Simulation summary

GFN1-xTB (tight binding) gives B4N3P in Pmm2 a bulk modulus K of 293 GPa.